Simulation summary

the gas-phase dissociative ionization e⁻ + GaMe2(SH) → GaMe(SH)⁺ + CH3 + 2 e⁻ / PBE0-D3(BJ)//ωB97X-D3(BJ) (remark: not checked against measurements) / thermochemical threshold at 0 K: 9.71 eV
electron-induced ion-pair dissociation of gaseous ZrCl4(PH3) into PH3⁺ and ZrCl4⁻ / ωB97M-V//ωB97X-D3(BJ) (remark: not checked against measurements) / thermochemical threshold at 0 K: 8.53 eV
electron ionization of gaseous Bi(SH)2 with neutral loss of Bi(SH) to leave SH⁺ and 2 free electrons / CCSD(T)//ωB97X-D3(BJ) (remark: not checked against measurements) / thermochemical threshold at 0 K: 12.24 eV
the gas-phase dissociative ionization e⁻ + SnMe3(SiMe3) → SnMe2(SiMe3)⁺ + CH3 + 2 e⁻ / PBE0-D3(BJ)//ωB97X-D3(BJ) (remark: not checked against measurements) / thermochemical threshold at 0 K: 8.73 eV
dissociative electron attachment to gas-phase BCl2(OH2) yielding Cl⁻ and BCl(OH2) / PBE0-D3(BJ)//ωB97X-D3(BJ) (remark: not checked against measurements; a ligand is only loosely held, with no true bond) / thermochemical threshold at 0 K: 0.49 eV
the gas-phase ion-pair formation e⁻ + MoO2H2 → Mo(O)H2⁺ + O⁻ + e⁻ / PBE0-D3(BJ)//ωB97X-D3(BJ) (remark: not checked against measurements) / thermochemical threshold at 0 K: 13.26 eV
gas-phase ion-pair formation e⁻ + MeC≡CMe → CH3CC⁻ + CH3⁺ + e⁻, parent molecule: 2-butyne / ωB97M-V//ωB97X-D3(BJ) (remark: not checked against measurements) / thermochemical threshold at 0 K: 12.37 eV
gas-phase dissociative ionization e⁻ + Sn(NMe2)4 → Sn(NMe2)3 + NMe2⁺ + 2 e⁻ / PBE0-D3(BJ)//ωB97X-D3(BJ) (remark: not checked against measurements; a ground state's spin is unsure; the ion is taken intact, though it has a lower isomer) / thermochemical threshold at 0 K: 10.85 eV